First-principles data

Task: estimate the PET-OMat-S (machine-learned potential) result for copper chromium telluride (CuCrTe2) (R-3m).
Answer: shear modulus (Hill average) 15.79 GPa, Young's modulus (Hill average) 42.78 GPa, elastic constant C11 62.44 GPa, elastic constant C12 23.32 GPa, elastic constant C13 38.77 GPa and elastic constant C33 170.0 GPa

Task: estimate the PET-MAD-S 1.6 (machine-learned potential) result for intermetallic Ag5Cu3 (I4mm).
Answer: shear modulus (Hill average) 38.18 GPa, Young's modulus (Hill average) 101.8 GPa, elastic constant C11 141.0 GPa, elastic constant C12 82.27 GPa, elastic constant C13 86.79 GPa and elastic constant C33 119.4 GPa

Task: estimate the GFN1-xTB (tight binding) result for TaPd8 (I4/mmm).
Answer: shear modulus (Hill average) 45.84 GPa, Young's modulus (Hill average) 125.9 GPa, elastic constant C11 240.6 GPa, elastic constant C12 116.1 GPa, elastic constant C13 144.1 GPa and elastic constant C33 199.8 GPa

Q: What does MACE-MPA-0 (machine-learned potential) give for intermetallic UIn3 (Pm-3m) (remark: not the ground state)?
A: The shear modulus (Hill average) is 42.00 GPa, the Young's modulus (Hill average) is 103.9 GPa, the elastic constant C11 is 108.7 GPa, the elastic constant C12 is 44.21 GPa, the elastic constant C44 is 50.13 GPa and the Poisson's ratio (Hill average) is 0.236.

Task: estimate the PET-OMAD-S (machine-learned potential) result for intermetallic La5Ag4Sn (P4/mmm) (remark: doubtful: it relaxed to a cell whose proportions differ from the given one's by over 8%).
Answer: shear modulus (Hill average) 10.38 GPa, Young's modulus (Hill average) 29.26 GPa, elastic constant C11 54.43 GPa, elastic constant C12 49.86 GPa, elastic constant C13 51.57 GPa and elastic constant C33 80.92 GPa

Q: What does GFN1-xTB (tight binding) give for Al2PAs (Pmn21)?
A: The shear modulus (Hill average) is 32.95 GPa, the Young's modulus (Hill average) is 85.22 GPa, the Poisson's ratio (Hill average) is 0.293, the Vickers hardness (empirical estimate) is 4.975 GPa, the longitudinal speed of sound in a polycrystal is 6.035 km/s and the transverse speed of sound in a polycrystal is 3.263 km/s.

Task: estimate the PET-OMAD-S (machine-learned potential) result for intermetallic Pd2GaPb3 (Fmm2).
Answer: shear modulus (Hill average) 19.40 GPa, Young's modulus (Hill average) 53.57 GPa, Poisson's ratio (Hill average) 0.381, longitudinal speed of sound in a polycrystal 2.929 km/s, transverse speed of sound in a polycrystal 1.287 km/s and elastic Debye temperature 155.9 K

Task: estimate the SevenNet-l3i5+D3(BJ) (machine-learned potential) result for C24H15F6O8BiS8 (P-1).
Answer: shear modulus (Hill average) 4.25 GPa, Young's modulus (Hill average) 11.53 GPa and Poisson's ratio (Hill average) 0.357

Task: estimate the MACE-MPA-0 (machine-learned potential) result for intermetallic CaCoNiGa2 (P42/mmc).
Answer: shear modulus (Hill average) 29.35 GPa, Young's modulus (Hill average) 77.17 GPa, elastic constant C11 109.7 GPa, elastic constant C12 35.50 GPa, elastic constant C13 57.82 GPa and elastic constant C33 105.8 GPa

Task: estimate the MEAM (force field) result for intermetallic Mn2Fe2Ni3 (R3m).
Answer: shear modulus (Hill average) 57.40 GPa, Young's modulus (Hill average) 154.4 GPa, elastic constant C11 270.3 GPa, elastic constant C12 128.0 GPa, elastic constant C13 107.3 GPa and elastic constant C33 266.4 GPa

Task: estimate the MACE-MPA-0 (machine-learned potential) result for Ti3VCN (Amm2).
Answer: shear modulus (Hill average) 96.69 GPa, Young's modulus (Hill average) 250.8 GPa, Poisson's ratio (Hill average) 0.297, longitudinal speed of sound in a polycrystal 8.179 km/s, transverse speed of sound in a polycrystal 4.394 km/s and elastic Debye temperature 634.7 K

Task: estimate the r²SCAN result for yttrium rhodium hydride (YRhH6) (R-3m).
Answer: shear modulus (Hill average) 48.40 GPa, Young's modulus (Hill average) 121.3 GPa, elastic constant C11 167.2 GPa, elastic constant C12 45.00 GPa and elastic constant C13 45.47 GPa